Task: estimate the CCSD(T) with measured sublimation enthalpies result for the reaction MoCp2Cl2(g) + H2O2(g) → Mo(s) + 5/3 CpH(g) + 5/3 CO(g) + 1/6 O2(g) + 2 HCl(g).
Answer: reaction enthalpy at 298 K -0.22 eV

Q: What does ωB97M-V with measured sublimation enthalpies and rev-vdW-DF2's formation energy of the solid give for the reaction Ti(N(CH3)2)3Cp(g) + 2 SiH3Cl(g) → TiSi(s) + 3 CH3NCH2(g) + SiCl2(g) + 5/2 C2H4(g) + 2 H2(g) (remark: this method missed its lab check)?
A: The reaction enthalpy at 298 K is 4.42 eV.

Task: estimate the ωB97M-V with measured sublimation enthalpies and rev-vdW-DF2's formation energy of the solid result for the reaction TiCpCl3(g) + 7 SiH3Cl(g) → TiSi2(s) + 5 SiCl2(g) + 5/2 C2H2(g) + 21/2 H2(g) (remark: this method missed its lab check).
Answer: reaction enthalpy at 298 K 11.32 eV

Task: estimate the CCSD(T) with measured sublimation enthalpies result for the reaction Ni(Me-amd)2(g) + 2 Al(CH3)3(g) → Ni(s) + 2 Al(Me-amd)(CH3)2(g) + C2H6(g) (Me-amd: N,N'-dimethylacetamidinate).
Answer: reaction enthalpy at 298 K -4.22 eV

Task: estimate the CCSD(T) with measured sublimation enthalpies result for the reaction Ir(CH2CHCH2)(CO)3(g) + 17/2 O3(g) → Ir(s) + 3 CO2(g) + 3 CO(g) + 17/2 O2(g) + 5/2 H2O(g).
Answer: reaction enthalpy at 298 K -31.13 eV

Q: What does CCSD(T) with measured sublimation enthalpies and rev-vdW-DF2's formation energy of the solid give for the reaction 2 Ni(acac)2(g) + 7 Al(CH3)3(g) + 13/2 H2(g) → Ni2Al3(s) + 4 Al(acac)(CH3)2(g) + 13 CH4(g) (acac: acetylacetonate)?
A: The reaction enthalpy at 298 K is -19.64 eV.

Q: What does ωB97M-V with measured sublimation enthalpies and rev-vdW-DF2's formation energy of the solid give for the reaction 5 Mo(C6H6)2(g) + 3 SiCl4(g) + 6 H2(g) → Mo5Si3(s) + 10 C6H6(g) + 12 HCl(g) (remark: this method missed its lab check)?
A: The reaction enthalpy at 298 K is -4.71 eV.

Task: estimate the ωB97M-V with measured sublimation enthalpies and rev-vdW-DF2's formation energy of the solid result for the reaction 5 Ti(N(CH3)2)2Cl2(g) + 22 SiHCl3(g) → Ti5Si3(s) + 19 SiCl4(g) + 10 CH3NCH2(g) + 16 H2(g) (remark: this method missed its lab check).
Answer: reaction enthalpy at 298 K 11.11 eV

Q: What does ωB97M-V with measured sublimation enthalpies give for the reaction Rh(hfac)(CO)2(g) + 3 NH3(g) → Rh(s) + 3 HCN(g) + 4 CO(g) + 1/2 H2(g) + 6 HF(g) (hfac: hexafluoroacetylacetonate) (remark: this method missed its lab check)?
A: The reaction enthalpy at 298 K is 3.76 eV.

Q: What does ωB97M(2) with measured sublimation enthalpies give for the reaction W((CH3)3CN)2(N(CH3)2)2(g) + 6 O2(g) → W(s) + 12 CO(g) + 15 H2(g) + 2 N2(g) (remark: the same calculation in ωB97M-V missed its lab check)?
A: The reaction enthalpy at 298 K is -10.53 eV.

Task: estimate the ωB97M-V with measured sublimation enthalpies and rev-vdW-DF2's formation energy of the solid result for the reaction Co(EtCp)2(g) + AlCl3(g) + 13/2 H2(g) → CoAl(s) + 7 C2H4(g) + 3 HCl(g) (remark: this method missed its lab check).
Answer: reaction enthalpy at 298 K 3.41 eV

Task: estimate the ωB97M(2) with measured sublimation enthalpies and rev-vdW-DF2's formation energy of the solid result for the reaction 9 Cu(dmap)2(g) + 18 [Al(CH3)2Cl]2(g) → Cu9Al4(s) + 18 Al(dmap)Cl2(g) + 14 Al(CH3)3(g) + 30 CH3(g) (dmap: 1-dimethylamino-2-propoxide) (remark: the same calculation in ωB97M-V missed its lab check).
Answer: reaction enthalpy at 298 K 29.51 eV

Task: estimate the ωB97M(2) with measured sublimation enthalpies and rev-vdW-DF2's formation energy of the solid result for the reaction 5 Sc(MeCp)3(g) + 9/2 SiCl4(g) → Sc5Si3(s) + 15 cyclo[C(CH2)CHCHCHCH](g) + 3/2 SiCl2(g) + 15 HCl(g) (remark: the same calculation in ωB97M-V missed its lab check).
Answer: reaction enthalpy at 298 K 43.90 eV

Q: What does ωB97M-V with measured sublimation enthalpies give for the reaction Pt(acac)2(g) + 2 BH3(g) → Pt(s) + 2 BH2OC(CH3)(CHC(CH3)(O))(g) + H2(g) (acac: acetylacetonate) (remark: this method missed its lab check)?
A: The reaction enthalpy at 298 K is -5.49 eV.

Q: What does ωB97M(2) with measured sublimation enthalpies and rev-vdW-DF2's formation energy of the solid give for the reaction MoH2Cp2(g) + 2/3 Si3H8(g) → MoSi2(s) + 2 CpH(g) + 8/3 H2(g) (remark: the same calculation in ωB97M-V missed its lab check)?
A: The reaction enthalpy at 298 K is -1.74 eV.

Task: estimate the CCSD(T) with measured sublimation enthalpies and rev-vdW-DF2's formation energy of the solid result for the reaction 3 Cu(P(CH3)3)Cp(g) + 4 Al(CH3)3(g) → Cu3Al(s) + 3 AlCp(g) + 3 P(CH3)3(g) + 12 CH3(g).
Answer: reaction enthalpy at 298 K 22.49 eV